Simulation summary

We ran PET-OMat-S (machine-learned potential) on FeNiAu2 (P4mm) and found that its E_f is 0.05 eV/atom.

We ran optB86b-vdW on AuPd4Sb (R-3m) and found that its mean density of states in a window of roughly ±0.2 eV centred on EF is 0.396 states/eV per atom.

When ordered K0.5Rb0.5UO3 (Fm-3m) (uniaxial strain ∥ [111]: +3%) is calculated with DFT-HSE06, the maximum site-projected spin moment is 0.878 Bohr magnetons.

We ran DFT (LDA) on Cs2LiFeC6N6 (Fm-3m) (remark: doubtful: it includes the strain energy of another functional's geometry) and found that its E_f is -0.16 eV/atom.

When Zr3S2Se2Te2 (P3m1) is calculated with HSE06+D3(BJ), the mean density of states in a window of roughly ±0.2 eV centred on EF is 0.095 states/eV per atom.

When Cu2HfSSe2 (C2/m) (uniaxial strain ∥ [010]: +2.4%) is calculated with DFT-HSE06, the computed lowest direct bandgap is 1.820 eV, the ΔE vs. the undeformed cell is 2.926 meV atom⁻¹ and the stress along the uniaxial loading direction (positive for tension) is 2.096 GPa.

We ran DFT-PBEsol on FePd6Sb (P4/mmm) (+1.5% biaxial strain parallel to (001)) and found that its lattice parameter a is 3.983 Å, its c-axis lattice parameter is 7.646 Å, its volumetric mass density is 11.18 g/cm^3, its average nearest-neighbour interatomic distance is 2.730 Å, its shortest Fe–neighbor distance in the first coordination shell is 2.702 Å and its d_max from Fe to its first coordination shell is 2.816 Å.

We ran r2SCAN+SOC on RhNiCu3Al5 (P4mm) (-2% biaxial strain parallel to (100)) and found that its mean density of states in a window of roughly ±0.2 eV centred on EF is 0.265 states/eV per atom.

We ran mBEEF on NbWMn2 (Fm-3m) and found that its E_f is 0.09 eV/atom.

We ran DFT-PBEsol on Cs2InCl5 (P4/mmm) and found that its computed lowest direct bandgap is 2.914 eV.

When AgIn8 (I4/mmm) (at 2 GPa) is calculated with DFT-r2SCAN, the volume is 24.0 Å3/atom.

When UAs2 (Pnma) is calculated with v2-sregTM, the net magnetization is 0.67 μB per atom.

We ran MACE-MPA-0 (machine-learned potential) on Ni3FeS4 (I-42m) and found that its lowest q = 0 optical phonon frequency ν_opt (minus sign if imaginary) is -75.35 cm-1.

We ran DFT-PBEsol on In7P3As3Sb (Imm2) and found that its volume is 27.8 Å3/atom.

When Au2HgSiS3Se (Cm) is calculated with DFT-HSE06 (remark: doubtful: it relaxed to a cell whose proportions differ from the given one's by over 8%), the volume is 25.1 Å3/atom.

We ran PET-MAD-S 1.6+D3(BJ) (machine-learned potential) on ordered In0.375Al0.625Sb0.875As0.125 (R3m) (remark: without LO-TO splitting) and found that its highest optical phonon frequency at Γ is 356 cm-1.